Compound  Symmetry  Case  Theory  Remark  Result
ordered Mg0.5Zn0.5Te  Fdd2  -  r²SCAN  -  average electron effective mass 0.16 m_e
NaYTl2Cl6  R-3  (11-20) surface, 11.3 Å film  TM  doubtful: it includes the strain energy of another functional's geometry  surface energy 0.3 J/m2
Co8Mg3Nb  P3m1  neutral vacant magnesium site (Va_Mg) (next to 12 Co and 4 Mg), 36-atom cell, chemical potentials of the pure elements  r²SCAN+rVV10  doubtful: it includes the strain energy of another functional's geometry  defect formation energy 2.3 eV
Sn3Ge4SeTe6  R3m  P substituting for Se, 1 in 4  GGA-PBEsol  -  substitution energy E_sub 0.9 eV